Task: estimate the r2SCAN+rVV10, at 300 K with vibrations result for trigonal Bi₂Na₃K₃ (P-3m1, trigonal).
Answer: volume at 300 K with vibrations by r2SCAN 37.60 Å³ per atom

Q: What does r²SCAN give for hexagonal Be₂₄Ba₈O₃₁ (P-6, hexagonal)?
A: The shear modulus is 79 GPa and the Young's modulus is 198 GPa.

Task: estimate the r²SCAN result for rock salt ZnO (Fm-3m, cubic).
Answer: electronic permittivity by r2SCAN 4.76
When ZnO (P63mc) is measured, the electronic permittivity is 3.7 (optical frequencies).

Task: estimate the r²SCAN result for tetragonal Tc₃O₈ (P4/mmm, tetragonal).
Answer: density 4.34 g/cm³, energy above competing phases 161 meV/atom, cohesive energy 5.14 eV/atom and states at Fermi level 0.27 per eV per atom

Q: What does r²SCAN give for Tc5Si3 (P4/mmm)?
A: The volume is 13.1 Å³ per atom.

Q: What does HSE give for tetragonal Be₂PoTe (P-4m2, tetragonal) (temperature: 300)?
A: The lattice thermal conductivity in its best direction at 300 K by the Boltzmann equation in HSE06 is 54.42 W/(m K), the mean lattice thermal conductivity with one isotope of each element at 300 K by the Boltzmann equation in HSE06 is 61.77 W/(m K), the share of the heat-carrying phonons' scattering that is by four-phonon collisions at 300 K by the Boltzmann equation in HSE06 is 9.3 %, the free path beyond which half of the heat is carried at 300 K by the Boltzmann equation in HSE06 is 186.0 nm, the lattice thermal conductivity along a at 300 K by the Boltzmann equation in HSE06 is 54.42 W/(m K) and the lattice thermal conductivity along b at 300 K by the Boltzmann equation in HSE06 is 54.42 W/(m K).

Task: estimate the r2SCAN+rVV10 result for tetragonal Bi₂CaK₂ (P4/mbm, tetragonal).
Answer: volume 38.6 Å³ per atom

Q: What does r²SCAN give for tetragonal TaHfC₂ (P4/mmm, tetragonal)?
A: The spin polarisation of the current, negative for the minority spin is 0.00 %, the lowest plasma frequency of any direction is 6.44 eV, the highest plasma frequency of any direction is 6.97 eV, the resistivity times mean free path is 10.0 10⁻¹⁶ Ω m², the resistivity times mean free path, along the best axis is 9.2 10⁻¹⁶ Ω m² and the resistivity times mean free path, along the worst axis is 10.5 10⁻¹⁶ Ω m².

Task: estimate the r2SCAN+U result for rhombohedral TiCo₂MgO₆ (R3, rhombohedral).
Answer: volume 9.3 Å³ per atom

Task: estimate the r²SCAN result for orthorhombic PdSiSe (Pca2₁, orthorhombic).
Answer: calculated least direct gap 0.68 eV

Task: estimate the r²SCAN result for Cu2In2Se3S (C2).
Answer: volume 23.6 Å³ per atom

Task: estimate the r2SCAN+rVV10 result for trigonal Sn₂Al₇GeSiSb₇ (P3m1, trigonal).
Answer: lattice thermal conductivity along a at 300 K by the Boltzmann equation in r2SCAN 40.37 W/(m K), lattice thermal conductivity along b at 300 K by the Boltzmann equation in r2SCAN 40.37 W/(m K), lattice thermal conductivity along c at 300 K by the Boltzmann equation in r2SCAN 30.64 W/(m K), free path beyond which half of the heat is carried at 300 K by the Boltzmann equation in r2SCAN 546.6 nm, mean lattice thermal conductivity with one isotope of each element at 300 K by the Boltzmann equation in r2SCAN 39.07 W/(m K) and share of the heat-carrying phonons' scattering that is by four-phonon collisions at 300 K by the Boltzmann equation in r2SCAN 16.0 %

Q: What does TASK give for orthorhombic ZrNF (Pmmn, orthorhombic)?
A: The calculated band gap is 2.74 eV.

Task: estimate the r²SCAN result for cubic InPtLi₂ (F-43m, cubic).
Answer: volume 15.8 Å³ per atom

Task: estimate the HSE result for LiZn4GaN4 (C2).
Answer: volume 11.2 Å³ per atom

Q: What does r²SCAN give for orthorhombic Cu₂Nb₃Hf₂ (Cmmm, orthorhombic)?
A: The volume is 17.3 Å³ per atom.